Within LDA, TiAg2ZnS4 [I-4] is found to have a calculated smallest valence-to-conduction band gap at the same k-point of 1.375 eV. Within OFR2, Ru2Ti2C3 [C2/m] is found to have a density of states within about 0.2 eV of the Fermi energy of 0.621 states/eV per atom.